Calculated properties

compound & space group & method & lightness (L*) & a* & CIE 1976 b* coordinate & CIELAB chroma \\
\hline
Y2Ru3Ge & R-3m & r²SCAN & 81 & 3 & 5 & 5 \\
MgRhAu & Cm & r²SCAN & 78 & 1 & 1 & 2 \\
IrZn2Ga & P63/mmc & r²SCAN & 72 & -2 & -1 & 2 \\
Sr2PdAgIn4 & Amm2 & r²SCAN & 80 & -2 & 0.00 & 2 \\
Sr2Ag5Zn5 & Pmmm, #47 & r²SCAN & 89 & -1 & 7 & 7 \\
Zr2MnRu & Fm-3m & r²SCAN & 77 & 1 & 4 & 4 \\
La4SiPTe2 & P2/m & r²SCAN+rVV10 & 61 & -3 & -6 & 6 \\
Y4Sb2PS & P2/m, #10 & r²SCAN+rVV10 & 63 & 2 & -3 & 4 \\